Simulation summary

1. monoclinic MnAlB [No. 12]: PBEsol cell volume per atom 10 Å³ per atom
2. scheelite-type SrMoO4, cobalt-on-molybdenum substitution (Co_Mo), 25% Co substitution: HSE06 (remark: doubtful: the run may have ended in a false, metastable or unconverged electronic or spin state) theoretical widest DOS gap near the Fermi level EF 2.134 eV, theoretical highest occupied to lowest unoccupied eigenvalue gap 2.134 eV, net magnetic moment of the simulation cell (spin only) 3 Bohr magnetons, largest local magnetic moment (spin contribution) 1.777 Bohr magnetons
3. tetragonal CaPdPtGe2 [No. 119], (100)-oriented surface, 4.3 Å thick film: optB88-vdW (remark: doubtful: it includes the strain energy of another functional's geometry) surface formation energy 1.0 J/m2
4. cubic Sc3InO [No. 221]: PBEsol density of states within about 0.4 eV of the Fermi energy 0.678 states/eV per atom
5. orthorhombic Ag2Se [No. 62]: HISS theoretical E_gap 0.3 eV [observed: Ag2Se (phase not stated): band gap 0.15 eV (298 K, direct)]
6. tetragonal AuIn8 [No. 139], (100)-oriented surface, 14.7 Å thick film: PBEsol workfunction 4.0 eV
7. orthorhombic Na2ZnCuF6 [No. 38]: r2SCAN (remark: doubtful: it includes the strain energy of another functional's geometry) formation energy from the elements -2.5 eV/atom
8. tetragonal YbFe2Ge2 [No. 139], (100)-oriented surface, 3.9 Å thick film: SevenNet-l3i5 (machine-learned potential) surface formation energy 1.2 J/m2